crystal, system, theory, remark, zinc-67 quadrupolar coupling C_Q [MHz]
amorphous InGaZnO4, "Zn atom (bonded to 5 O at 1.92 to 2.34 Å), defect-free, quenched sample 1", LAK on r²SCAN geometries, such values missed their lab check; a learned potential made the glass, 18.6